Simulation summary

[DFT (PBEsol)] LiBeAs (space group P63mc), neutral antisite Be on the Li sublattice, supercell size: 72 atoms (remark: doubtful: the moment doesn't fit the electron count, so bands are partly filled on this k-mesh): calculated largest spacing between adjacent energy levels near the Fermi level = 0.304 eV, calculated energy gap between occupied and unoccupied states = 0.000 eV
[DFT (PBEsol)] Cr5Co (space group Cmmm) (remark: doubtful; without LO-TO splitting): highest phonon wavenumber at q = 0 (without LO–TO splitting) = 320 cm⁻¹
[DFT (r2SCAN)] Ag3Te2 (space group P2), In substituting for Ag (10-fold site), 1 in 18: ΔE_sub = -0.75 eV
[rVV10] GeS (space group P63mc), 2D sheet, 1-layer: average nearest-neighbor distance = 2.446 Å, vertical height h between the lowest and highest atoms = 1.360 Å, a = 3.521 Å